formula & space group & case & method & result \\
\hline
BiInS & C2/m & - & HSE06 hybrid DFT & computed least direct gap 0.78 eV \\
Zr2N2S & P63/mmc & (0001) surface & r²SCAN+rVV10 & ionization energy 6.77 eV \\
In3 S6 Sc1 & R3, rhombohedral & - & r2SCAN meta-GGA & bulk modulus 84 GPa \\
K2 Na1 Sb1 (10-10) surface & P6$_3$/mmc, hexagonal & - & r2SCAN meta-GGA & surface energy 0.25 J/m² \\